Calculated properties

formula; symmetry; system; theory; remark; result
clean stepped Si(001)-2×1 with rebonded SB steps; -; reaction Si3H8(g) → SiH(SiH3)2* + H* (dissociative adsorption) at two neighbouring rebonded atoms at a step's foot (bare Si and bare Si), 4.73 nm² cell; HSE06-D3(BJ)//r2SCAN+rVV10; "r2SCAN+rVV10 missed its lab check on barriers; other bonds change too; the steps were kept buckled, though a level form with spins is lower in some methods"; "activation barrier relative to the adsorbed state 0.21 eV; apparent barrier referenced to separated reactants -0.96 eV; overall reaction barrier, maximum energy rise from any state to a subsequent state 0.21 eV"
uncovered (0001) face of ruthenium; -; "Ru atom (in C14H17Ru; bonded to 10 C) of the adsorbed product of the step Ru(EtCp)2 → C14H17Ru* + H* (Ru(EtCp)2 dissociates at a C-H bond of an ethyl's CH3), coverage 0.99 per nm²"; RPBE ΔSCF on r2SCAN+rVV10 geometries; "its lab check passed, but had no case like this; the product may have lower forms; a charge-transfer final state, so the main line may lie higher; less sure for a transition metal in a compound"; "Ru 3d5/2 binding energy (referenced to the Fermi level, calibrated to one measured line) 280.32 eV; XPS chemical shift of Ru 3d5/2 from the substrate component 0.32 eV"
silanol-terminated SiO2 (α-cristobalite, (101) face) with 4.9 single ≡Si–OH sites per nm²; -; "C atom (in C7H11NZr; bonded to 3 H and N; one of 2 alike) of the adsorbed product of the step O-Zr(C5H5)(NMe2)2* + H → O-Zr(C5H5)(NMe2)* + HNMe2 (earlier: ZrCp(NMe2)3 binds at O-H and loses NMe2 as HNMe2), coverage 0.61 per nm²"; r2SCAN ΔSCF on r2SCAN+rVV10 geometries; "its lab check passed, but had no case like this; the product may have lower forms"; C 1s core-level binding energy (CLBE, from the surface's pre-adsorption vacuum level, aligned to one measured peak) 290.42 eV
reaction cyclo[CH(Si)CHCHCHCH]* → (Cp)* + Si* on Co/Si-terminated CoSi(100); -; -; harmonic transition-state theory on RPBE//rev-vdW-DF2; -; "log10 k_fwd (s⁻¹) at 200 °C 11.3; log10 k_fwd (s⁻¹) at 300 °C 11.7; log10 k_fwd (s⁻¹) at 400 °C 12.0; lg(k_rev/s⁻¹) at 300 °C, site-normalised, unit coverages 9.2"
polar orthorhombic (Pca21) HfO2 with Mg on 3.12% of the cation sites and compensating vacancies on 1.56% of the O sites; -; (001) film at -2% biaxial strain, one quasi-random Hf31MgO63 cell, single domain, axis 1 the long one and 3 along the polarization as counted from fluorite; DFT (r2SCAN); not checked against measurements; "elastic stiffness constant C11 449 GPa; elastic stiffness constant C22 415 GPa; elastic stiffness constant C33 436 GPa; elastic stiffness constant C23 153 GPa; elastic stiffness constant C13 137 GPa; elastic stiffness constant C12 193 GPa"
bare Ir(111); -; "C atom (bonded to H and C, and to 2 Ir of the surface; one of 2 alike) of intact adsorbed C2H2, coverage 0.98 per nm²"; r2SCAN ΔSCF on r2SCAN+rVV10 geometries; -; C 1s binding energy (referenced to the Fermi level, calibrated to one measured line) 283.68 eV
gaseous BMe(NMe2)2; -; name: bis(dimethylamino)(methyl)borane; binary-encounter-Bethe (BEB) theory on Hartree-Fock orbitals with an ωB97M-V threshold; not checked against measurements; "ionization rate constant K_iz for Maxwellian electrons at T_e = 2 eV 6.2e-16 m³/s; ionization rate constant K_iz for Maxwellian electrons at T_e = 3 eV 4.1e-15 m³/s; ionization rate constant K_iz for Maxwellian electrons at T_e = 5 eV 2.5e-14 m³/s; ionization rate constant K_iz for Maxwellian electrons at T_e = 10 eV 1.3e-13 m³/s"
CuAl; C2/m; (110) surface, outer planes as cut: Al/Cu/Cu/Cu at depths of 0.0/0.2/0.6/1.0 Å, axes: 12.1 × 4.1 × 6.9 Å; optB88-vdW//rev-vdW-DF2; not checked against measurements; surface energy σ (at mid-range chemical potentials) 1.50 J/m2
InGaZnO4 quenched into the amorphous state at 270 K ps⁻¹; -; "O atom (neighbours Zn at 1.92 Å (which has 4 O), Ga at 1.99 Å (5 O), In at 2.05 Å (4 O), Zn at 2.14 Å (5 O); 1.76 Å from the defect) at an O vacancy (charge +2; the missing O was bonded to 2 In and 2 Zn; nearest metals Zn at 1.6 Å, Zn at 1.9 Å, In at 2.5 Å, In at 2.6 Å and Ga at 3.0 Å)"; r2SCAN with half a core hole; "such values missed their lab check; a learned potential made the glass; includes a lasting rearrangement of the glass"; "O K-edge XAS onset shift vs. the same atom in the defect-free structure -0.44 eV; O K-edge XANES centroid shift (same atom, with defect minus without) 0.13 eV"
F-terminated m-HfO2(-111) (18.3 F nm⁻²); -; "surface F atom (bonded to 2 Hf; 0.2 Å below the adsorbate-free surface's top heavy atom; one of 3 alike) beside intact adsorbed SiMe2(NMe2)2, coverage 0.76 per nm²"; PBEsol ΔSCF on r2SCAN+rVV10 geometries; "its lab check passed, but had no case like this; the surface is metastable, as it has a lower form; a bond of the surface opens"; F 1s core-level binding energy (CLBE, from the surface's pre-adsorption vacuum level, aligned to one measured peak) 692.65 eV
one Ir atom on suspended single-layer 1H-MoTe2 with one O substituting for Te on the upper side; -; where it lands from above, in a periodic sheet of 63 atoms; HSE06+rVV10 on r2SCAN+rVV10 geometries; -; "top filled electronic level, measured from the vacuum level on the side where the atom sits -4.99 eV; lowest unoccupied eigenvalue aligned to the electrostatic vacuum potential on the atom's side -4.14 eV"
clean (110) facet of W; -; "reaction C3H9Si* + H2O → C3H10Si + OH* at a full inhibitor layer of chlorotrimethylsilane (bound by SiMe3Cl → SiC3H9* + Cl*; 2.0 per nm²), 1.48 nm² cell"; RPBE//r2SCAN+rVV10; r2SCAN+rVV10 missed its lab check on layers' densities and losses; ΔE_rxn (separated reactants → separated products) -0.89 eV
Ni2S6Ta9; P-62m; r2SCAN structure; PBEsol + Boltzmann transport with a constant relaxation time; "the same calculation in r2SCAN missed its lab check on Hall coefficients for a constant mean free path; so anisotropic that a polycrystal's value can lie far from the mean"; "low-field ordinary Hall constant at 295 K for a field applied along the a direction (positive if hole-like) 0.397 ×10⁻¹⁰ m³/C; ordinary Hall resistivity per unit field ρ_H/B at 295 K for weak B along c (negative for electron-like conduction) 35.4 ×10⁻¹⁰ m³/C; directional mean of the ordinary Hall coefficient for ω_cτ ≪ 1 at 295 K (R_H < 0 for electrons) 12.1 ×10⁻¹⁰ m³/C"
clean GaN(0001)-2×2 with Ga adatoms, strained by −3.0% in its plane; -; neutral In atom on Ga's site, 0.99 nm² cell; r2SCAN+rVV10; this method missed its lab check; "segregation energy from the fifth atomic layer to an adatom's place (negative if favourable) -1.72 eV; segregation energy from the fifth atomic layer to the top atomic layer (a site that bears an adatom) (negative if favourable) -0.93 eV; segregation energy from the fifth atomic layer to the top atomic layer (a threefold site) (negative if favourable) -0.76 eV; segregation energy, E(atomic layer 3) − E(atomic layer 5) -0.04 eV"
oxygen-vacancy–hydrogen complex near the interface of an amorphous SiO2 film on amorphous InGaZnO4; -; 6.4 Å into the amorphous InGaZnO4 from interface 1; hybrid DFT (HSE06); "one site in one model; the passivant doesn't stay bonded at the defect"; "total spin moment in charge state +3 0.00 μ_B; d_min of the H atom (bond to O, q = +3) 1.006 Å; IAO partial charge on H (charge state +3) 0.35 e"
GaAs (F-43m) at a substitutional Si doping level of 6.9×10²⁰ cm⁻³ (Ga-site dopant fraction x = 3.12%); -; periodic array of neutral dopants, at the undoped r2SCAN lattice, no spin-orbit coupling; LAK on r2SCAN geometries; not checked against measurements; "Fermi level relative to the conduction band minimum in the rigid-band model of the undoped host with the same number of electrons 0.593 eV; electronic density of states at E_F from the undoped band structure, rigidly filled with the same number of conduction electrons 4.2e+21 per eV per cm³"
the gas-phase ion-pair formation e⁻ + SiMe(vinyl) → SiMe⁺ + C2H3⁻ + e⁻; -; -; CCSD(T)//ωB97X-D3(BJ); not checked against measurements; E_th (thermochemical, 0 K) 9.98 eV
bare α-Al2O3(0001); -; "F atom (in C2H6FSi; bonded to Si, and to Al of the surface) of reacted SiMe3F (split into C2H6FSi (on Al and O) and CH3 (on Al)), coverage 0.73 per nm²"; HSE06 ΔSCF on r2SCAN+rVV10 geometries; "not checked against measurements; other products may be lower"; core-level F 1s binding-energy shift (relative to F bonded to Si in gaseous SiMe3F) 0.89 eV
w-AlN; -; nearest-neighbor N_i–N_i pair, charge +2; DFT (r2SCAN); such values missed their lab check; "initial-state ΔE_B(N 1s), defective minus perfect crystal, for a single atom 3.8 Å from the defect centre (lower signed value of 2 site types there) 1.18 eV; initial-state N 1s core-level binding energy shift relative to the pristine crystal for an atom 3.8 Å from the defect center (higher value of 2 inequivalent site types at that distance) 1.26 eV; N 1s binding energy shift relative to defect-free bulk in the initial-state approximation (single atom 4.6 Å from the defect centre) 1.23 eV"
Si27C18O45H54 supercell representing low-k OSG (SiCOH) with 2 terminal methyls per 3 Si; -; one H2O molecule, at one cell's bottleneck, centred 2.19 Å from the nearest atom of the undisturbed glass, closest contact H to H 2.23 Å, at the transition state; r2SCAN+rVV10; "the glass is a bond-switching model; a lower path may be missing; the top is approximate, as no saddle converged"; "ω_harm of the guest (highest mode, fixed host) 3880 1/cm; 2nd highest guest harmonic frequency in the frozen-host approximation 3770 1/cm; harmonic wavenumber ν̃ of the 3rd highest guest mode in a rigid glass matrix 1600 1/cm; 4th highest harmonic frequency of the guest (host atoms fixed) 230 1/cm; 5th highest harmonic frequency of the guest (host atoms fixed) 130 1/cm; 6th highest harmonic frequency of the guest (host atoms fixed) 90 1/cm"
K on Ta's site in amorphous Ta4N5; -; mean over sites; DFT (r2SCAN); "not checked against measurements; a learned potential made the glass; some hops differ from the host atom's; only 1 site gave a value; sites were chosen for an easy hop of the host's atom"; "attractive interaction energy with a neighbouring Ta vacancy (negative if repulsive) -0.50 eV; activation energy of the vacancy hop relative to that of Ta itself (difference in barriers minus vacancy binding) 2.31 eV"
Al(CH3)2Cl adsorbed on Al-terminated γ-TiAl(110) precovered with 8.8 Cl per nm²; -; 1.37 nm² cell; rev-vdW-DF2; "this method missed its lab check on clean surfaces; the surface itself rearranges; the layer rearranges into a lower form than its reference; an adsorbed state may be short-lived; the search may have missed a lower arrangement of the layer; may include a further rebuilding of the surface; the layer is metastable"; energy of adsorption (negative = exothermic) -0.37 eV
GaN; P63mc; interstitial H at the threading mixed (a+c) dislocation, Burgers vector 1/3⟨11-23⟩, line along [0001], glide plane (1-100), lowest core structure found, one defect per 10.4 Å of line; HSE06 on r2SCAN geometries; not checked against measurements; "thermodynamically stable defect charge state at the core, midgap Fermi level 1 e; most stable charge state in the bulk with the Fermi level at mid-gap 1 e; ε(+1/-1) − E_VBM,bulk at the core 2.20 eV; (+1/-1) transition level above the bulk valence band maximum for the defect in bulk material 2.83 eV"
amorphous form of Ga2O3; -; "Ga atom (neighbours O at 1.89, 1.92, 1.98, 2.00 and 2.01 Å; nearest metal Ga at 2.93 Å; 3.21 Å from the defect) at interstitial H (charge +1; as a hydroxyl; nearest metals Ga at 2.4 Å, Ga at 2.5 Å, Ga at 2.6 Å, Ga at 2.7 Å and Ga at 3.2 Å)"; HSE06 on r2SCAN geometries; "such values missed their lab check; a learned potential made the glass; the sign means little, as η is near 1"; "⁷¹Ga quadrupole coupling C_Q (eQV_zz/h) 10.1 MHz; EFG asymmetry parameter η 0.92"